When Ca6Al2O (Fm-3m) is calculated with DFT (r2SCAN), the cell volume per atom is 26.7 Å³ per atom.
We ran OFR2 on V₂B (I4/mcm, tetragonal) and found that its mean density of states in a window of roughly ±0.2 eV centred on EF is 0.591 states/eV per atom.